According to PBEsol, Al substituting for Ga (12-fold site) in AgGa6 [P4/mmm] (1 in 24) has a substitution energy of -0.08 eV.